First-principles data

Compound & Space group & System & Functional & Remark & Result \\
\hline
Rh2BiPS2 & P2_1, No. 4 & - & SCAN+rVV10 & - & hole mass (harmonic mean over directions) 0.466 m_e; median energy of the optical transitions 2.939 eV \\
AsSeCl & C2/m & sheet, 1 layer & r2SCAN+D3(BJ) & - & electron affinity 4.89 eV \\
Fr4ZnP2 (francium zinc phosphide) & R-3m, No. 166 & neutral phosphorus on the zinc site (PZn), periodic cell with 28 atoms & DD-RSH-CAM & doubtful & calculated widest gap near the Fermi level 0.623 eV; calculated gap between filled and empty levels 0.623 eV \\
Hf5Si3 (hafnium silicide) & P6_3/mcm, No. 193 & - & HSE06 & - & density of states within about 0.4 eV of the Fermi level 0.346 states/eV per atom \\
Cd4ZnSeTe4 & I-4m2, No. 119 & indium substitutional on cadmium (InCd) (next to 4 Te), 1 in every 20 substituted & r2SCAN & doubtful & substitution energy 1.01 eV \\
AgBi3O4Br2 & Amm2 & - & HSE12 & - & calculated smallest direct gap 3.462 eV \\
CdZn2SeTe2(100) surface & I-4m2, No. 119 & d_slab = 6.4 Å & HSE06 & - & calculated smallest direct gap 2.112 eV \\
Ti3SiO8 & Immm, No. 71 & - & MACE-MPA-0 (machine-learned potential) & - & bulk modulus 220 GPa \\
BaUSi2O8 & Cmcm, No. 63 & neutral native silicon interstitial (Si_i), periodic cell with 24 atoms & HSE06 & doubtful & calculated widest gap near the Fermi level 0.909 eV; net spin moment of the cell 2 μB \\
Ba3SrSeTe3 & Amm2, No. 38 & - & r2SCAN & - & mean distance from Sr to its 6 nearest neighbours 3.384 Å \\
Sc3Hf2NbN6 (scandium hafnium niobium nitride) & C2/m, No. 12 & - & PBEsol & - & bulk modulus 253 GPa \\
HfGe2 & Cmcm & (110) surface, 3.7 Å film & HSE06 & - & density of states within about 0.2 eV of the Fermi level 0.351 states/eV per atom \\
intermetallic Hf4CuGa & P4/mcc, No. 124 & - & PBEsol & - & energy of formation -0.25 eV/atom \\
TaNbW6 & P4/mmm & Mo substituting for Ta, 1 in 4 & HSE06 & - & density of states within about 0.4 eV of the Fermi level 0.327 states/eV per atom \\
Ga2SSe2 & Cm, No. 8 & neutral sulfur vacancy (VS), periodic cell with 30 atoms & r2SCAN & - & mean outward shift of the defect site's first shell of neighbours -0.308 Å; largest shift of a host atom 0.646 Å \\
CuAl2Se3I & Cm, No. 8 & - & PET-OMat-S+D3(BJ) (machine-learned potential) & - & lowest optical phonon at the zone centre (negative if imaginary) 39.71 cm⁻¹ \\
Al2AsSb & Cm, No. 8 & phosphorus substitutional on antimony (PSb) (site 2 of 3), 1 in every 8 substituted & PBEsol & - & density of states within about 0.4 eV of the Fermi level 0.301 states/eV per atom \\
intermetallic Au2Cu4Sn3Bi3 & P3m1, No. 156 & neutral boron interstitial (B_i), 36-atom supercell, referenced to the pure elements & HSE06 & doubtful: it includes the strain energy of another functional's geometry & defect formation energy 2.45 eV \\
intermetallic IrNi & Pmmn, No. 59 & - & PET-OMat-S (machine-learned potential) & - & volume 12.9 Å³/atom \\
β′-molybdenum trioxide & - & hafnium substitutional on molybdenum (HfMo) (site 2 of 2), 1 in every 8 substituted & HSE06 & doubtful: the cell isn't fully relaxed & substitution energy -0.56 eV \\
ZrTi2Se6 (zirconium titanium selenide) & C2/m, No. 12 & - & LDA & - & density of states within about 0.2 eV of the Fermi level 0.244 states/eV per atom \\
LaCuS2 (lanthanum copper sulfide) & Pnma, No. 62 & (100) surface, d_slab = 14.3 Å & PBEsol & - & surface energy 0.52 J/m2 \\
Hf4Se5S3 & Pm, No. 6 & - & HSE06+D3(BJ) & - & volume 23.1 Å³/atom \\
AgCuO2 & P21/c & (010) surface, 9.8 Å film & PET-OMat-S (machine-learned potential) & - & surface energy 0.88 J/m2 \\